formula; case; theory; σnn(ε = 30%) [GPa]
a perfect crystal of fcc Cu; pulled normal to (335) at 0 K with the lateral lattice held and no shear, in its smallest cell, which allows no slip, tension positive; RPBE; 17.0